Simulation summary

(100) silicon with a 2×1 dimer reconstruction and every dimer atom singly H-terminated, etch step (*Si)2(*SiH)CH + F2(g) → (*Si)2CHF + *SiHF (F2 breaking the C-Si dimer bond; C in place of the reacting Si atom), simulation box with 1.18 nm² in-plane area by HSE06-D3(BJ)//r2SCAN+rVV10 (remark: its k-points omit Γ, so the gap may be too wide) => calculated gap of the thin slab with its surface states (before the step) 2.08 eV, highest occupied level of the slab (before the step, relative to vacuum) -5.45 eV, lowest unoccupied level of the slab (before the step, relative to vacuum) -3.37 eV
hydroxylated (0001) surface of α-quartz SiO2 with 9.7 geminal Si-OH groups per nm², etch step (*O)2SiCl2 + Cl2(g) → (*O)SiCl3 + *OCl (Cl2 breaking the Si-O back bond), simulation box with 1.44 nm² in-plane area by HSE06-D3(BJ)//r2SCAN+rVV10 => calculated gap of the thin slab with its surface states (before the step) 7.43 eV, highest occupied level of the slab (before the step, relative to vacuum) -9.07 eV, lowest unoccupied level of the slab (before the step, relative to vacuum) -1.65 eV, calculated gap of the thin slab with its surface states (with the products adsorbed) 5.80 eV
amorphous Si3N4 with 4.3 F and 4.3 NH per nm², etch step (*N)3SiF + HF(g) → (*N)2SiF2 + *NH (HF breaking the Si-N back bond), at the Si that starts bonded to F at 1.58, N at 1.73, N at 1.77 and N at 1.80 Å, whose 1.80 Å bond breaks, 1.16 nm² cell by HSE06-D3(BJ)//r2SCAN+rVV10 (remark: its edge-sharing tetrahedra may be unusually reactive; one patch of a glass that a learned potential made; one site of one small amorphous model; the surface is metastable, as it has a lower form) => calculated gap of the thin slab with its surface states (with the products adsorbed) 5.05 eV